At the DFT (r2SCAN) level, LaCuGe (P63/mmc) (on the lattice of YbCuGe) shows an electronic DOS in a window of about ±0.2 eV centered on the Fermi energy of 0.209 states/eV per atom. According to DFT (r2SCAN), intermetallic Sc₅Cu₄Al (#123) (+4.5% uniaxial strain along [100], other dimensions held) has an electronic DOS in a window of about ±0.2 eV centered on the Fermi energy of 0.672 states/eV per atom, a strain energy of 13.64 meV per atom and a σ (uniaxial, tension positive) of 5.289 GPa. According to hybrid DFT (HSE06), famatinite-type Cu₃AsSe₄ (+1.5% biaxial strain in the (110) plane) has an electronic DOS in a window of about ±0.2 eV centered on the Fermi energy of 0.069 states/eV per atom. According to sX-LDA, intermetallic CaLiGa₃ (#119) (-4.5% uniaxial strain along [100]) has an electronic DOS in a window of about ±0.2 eV centered on the Fermi energy of 0.316 states/eV per atom.